{"formula": "AsI3", "case": "sheet", "xc": "PET-MAD-S 1.6+D3(BJ) (machine-learned potential)", "mean in-plane Young's modulus of the sheet [N/m]": 20.48}
{"formula": "Ba2Si3Ge", "sg": "No. 44", "case": "[010] axis strained by +3%, remaining dimensions unchanged", "xc": "optB88-vdW", "computed band gap [eV]": 0.0}
{"formula": "Sn5GeSi4", "sg": "No. 160", "case": "(11-20) in-plane biaxial strain of +1%", "xc": "PBEsol", "volume [Å³ per atom]": 27}
{"formula": "B3N2P", "sg": "No. 8", "case": "[010] axis strained by +2.4%, remaining dimensions unchanged", "xc": "PBEsol", "mean distance to the nearest neighbour [Å]": 1.643, "shortest distance from B to its first shell of neighbours [Å]": 1.541, "longest distance from B to its first shell of neighbours [Å]": 1.696}